Simulation summary

Compound, Space group, Case, Functional, Remark, Result, observed
cobalt palladium germanide (CoPdGe2), Pmn2_1, -, PET-OMat-S (machine-learned potential), -, K0 138 GPa, -
PbF2, Fm-3m, -, HSE06@PBE, -, calculated band gap 5.66 eV, "band gap 5.0 eV (CaF2 type, approximate)"
akimotoite (MgSiO3), R-3, "(0001) surface plane, slab thickness = 4.6 Å", HSE06@PBE, -, calculated band gap 4.78 eV, "bulk MgSiO3 (enstatite, Pbca): band gap 8.8 eV (300 K, normal-incidence specular reflectance)"
lithium magnesium zirconium oxide (Li2MgZrO4), I-4m2, "(100) surface plane, slab thickness = 6.3 Å", DFT-HSE06, -, calculated minimum direct band gap 4.552 eV, -
Li-Zn compound LiZn3, P6_3/mmc, "(0001) surface plane, slab thickness = 4.3 Å", DFT-PBEsol, -, electronic density of states near the Fermi level (within about 0.2 eV) 0.389 states/eV per atom, -
AlBCO, P3m1, "nanosheet, 3-layer", DFT (LDA), doubtful: the gap is so narrow that the bands may be crossed or inverted, calculated band gap 0.04 eV, -
K-Rb-Bi compound KRb2Bi, F-43m, -, PET-MAD-S 1.6 (machine-learned potential), -, Hill shear modulus 4.94 GPa; Hill-averaged Young's modulus 13.02 GPa; highest Γ-point phonon frequency of the simulation cell 101.6 1/cm; Poisson's ratio νH in the Hill approximation 0.317, -
Se, Pbam, "(110) surface plane, slab thickness = 14.5 Å", r2SCAN+D4, doubtful, workfunction 5.05 eV, "Se (gray, P3121): work function 5.9 eV (listed as electronic, not thermal, work function)"
LaSi2TaO8, I-4m2, "(100) surface plane, slab thickness = 3.5 Å", DFT-PBE, -, calculated band gap 1.72 eV, -
TaSiC2, P3m1, "P substituting for C (next to 3 Si and 1 Ta), 1 in 18", DFT-PBE, -, electronic density of states near the Fermi level (within about 0.4 eV) 0.353 states/eV per atom, -
Zr-Ni compound ZrNi5, F-43m, -, DFT-PBE, doubtful, electronic density of states near the Fermi level (within about 0.4 eV) 1.166 states/eV per atom, -
tantalum molybdenum nitride (TaMo2N3), Pmm2, -, DFT-PBE, -, K0 337 GPa, -
Zn8S5Se3, P3m1, -, DFT-PBEsol, -, length of lattice vector a 3.857 Å; lattice constant c 25.25 Å, -
lead cadmium iodide (PbCdI4), P3m1, "point defect In_Cd, 1 in every 4 substituted", DFT (LDA), "doubtful: the moment doesn't fit the electron count, so bands are partly filled on this k-mesh", total spin magnetic moment of the cell 0.535 μ_B; largest local spin magnetic moment μ_spin 0.176 μ_B, -
beta-HgS, -, "(110) surface plane, slab thickness = 16.6 Å", DFT-r2SCAN, -, ionization energy 5.74 eV, HgS (phase not stated): ionisation energy 5.9 eV (photoelectric threshold)
Au2Ge2Te5, P-3m1, -, DFT-PBE, -, cell volume per atom 26.2 Å3/atom, -
Sb2As2Se3Te3, Cm, "neutral Sb vacancy (site 1 of 2), 30-atom cell, from the pure elements", PET-OMAD-S+D3(BJ) (machine-learned potential), -, formation energy E_f 1.47 eV, -
GeSi5N8, Pm, -, HSE06@PBE, -, calculated largest eigenvalue gap in the neighborhood of the Fermi level 5.437 eV; calculated energy separation between the highest filled and lowest empty states 5.437 eV, -
indium gallium aluminum arsenide (In2GaAl3As6), C2/m, "neutral point defect V_Al (site 2 of 2), relative to the pure elements, supercell of 36 atoms", PBE+D4, doubtful: it includes the strain energy of another functional's geometry, formation energy E_f 1.54 eV, -
GeSi3O8, C2, -, HSE06@PBE, -, calculated largest eigenvalue gap in the neighborhood of the Fermi level 6.758 eV; calculated energy separation between the highest filled and lowest empty states 6.758 eV, -
Al2Ga4PN5, C2, -, DFT-r2SCAN, -, me* 0.21 m_0, -
brucite-type H2CdO2, -, "nanosheet, 1L", PBE+D3(BJ), -, calculated minimum direct band gap 2.266 eV, -
WSeS, P-6m2, "point defect Cl_Se (site 1 of 2), 25% Cl-doped", PBE0, doubtful, total spin magnetic moment of the cell 0.111 μ_B; largest local spin magnetic moment μ_spin 0.090 μ_B, -
Cs2GeCl6, Fm-3m, "(111) surface plane, slab thickness = 11.8 Å", DFT-PBEsol, -, CBM depth below vacuum 4.25 eV, -
titanium cobalt nickel silicide (Ti3Co2NiSi3), Amm2, -, RPBE, doubtful: it includes the strain energy of another functional's geometry, ΔHf -0.74 eV/atom, -
In6N5P, P3m1, "point defect Zn_In (site 2 of 6), 1 in every 24 substituted", DFT-PBEsol, doubtful, ΔE_sub 0.60 eV, -
γ′-AlNi3, Pm-3m, -, EAM (force field), -, Hill shear modulus 71.11 GPa; Hill-averaged Young's modulus 189.0 GPa; ΔE_mix vs. Fm-3m Ni and Fm-3m Al -454.0 meV per atom; Poisson's ratio νH in the Hill approximation 0.329; isotropic aggregate VP 6.045 km s⁻¹; shear sound speed (polycrystalline) 3.050 km s⁻¹, "shear modulus 77 GPa (γ', polycrystalline average), Young's modulus 203.1 GPa (L1_2), Poisson's ratio 0.305 (polycrystal, 298 K)"
scheelite-type HfGeO4, -, -, WC, -, calculated largest eigenvalue gap in the neighborhood of the Fermi level 4.164 eV; calculated energy separation between the highest filled and lowest empty states 4.164 eV, -
zinc-blende CdSe, F-43m, -, DFT (LDA), -, highest Γ-point phonon frequency of the simulation cell 192.6 1/cm, -
Ag, Fm-3m, "(001) surface plane, slab thickness = 4.1 Å", SCC-DFTB (tight binding), -, electronic density of states near the Fermi level (within about 0.2 eV) 0.414 states/eV per atom, -
LaBa2PO6, Fm-3m, -, DFT-PBEsol, -, length of lattice vector a 8.191 Å; mass density 6.533 g/cm^3; mean NN distance 2.040 Å; avg. distance from Ba to its 12 NNs 2.912 Å, -
SiSn, Cm, "(010) surface plane, H-passivated thin film, t = 8.4 Å", DFT-PBEsol, -, nucleus-to-nucleus film thickness excluding hydrogen atoms 6.522 Å; shortest distance between non-H atoms 2.337 Å, -